Task: estimate the r2SCAN+rVV10 result for MoSbOF9(001) surface [P2_1/c, no. 14] (terminated by a half-occupied layer of F over a half-occupied layer of F and O, from the bulk band edges).
Answer: electron affinity 6.43 eV

Task: estimate the PBE0 result for a pair made of nitrogen at an interstitial site and niobium substituting for hafnium in monoclinic hafnium(IV) oxide [P2_1/c, no. 14] (remark: Nb_Hf–N_i can rearrange into a lower defect; N_i can rearrange into a lower defect).
Answer: binding energy (positive if they attract) (Nb_Hf(+1) + N_i(+3) → Nb_Hf–N_i(+4)) 0.00 eV, binding energy (positive if they attract) (Nb_Hf(+1) + N_i(+2) → Nb_Hf–N_i(+3)) -0.37 eV, binding energy (positive if they attract) (Nb_Hf(+1) + N_i(+1) → Nb_Hf–N_i(+2)) 0.05 eV and binding energy (positive if they attract) (Nb_Hf(+1) + N_i(-1) → Nb_Hf–N_i(0)) 0.70 eV

Q: What does r2SCAN+rVV10 with HSE06 band edges give for Fe on Cd's site in Cd4Se3S [Pmn21] (site 2a at 0 0.83 0.48)?
A: The unpaired electrons (charge +1) is 5 and the unpaired electrons (charge 0) is 4.

Task: estimate the HSE06 result for arsenic substituting for sulfur in zinc-blende ZnS.
Answer: zero phonon line (electron capture at charge 0) 2.24 eV, relaxation energy (electron capture at charge 0) 0.51 eV, mean phonon energy (electron capture at charge 0) 29 meV, lower bound on the Huang Rhys factor (electron capture at charge 0) 17.4, classical barrier to nonradiative capture (electron capture at charge 0) 1.47 eV and emission peak if radiative (electron capture at charge 0) 1.73 eV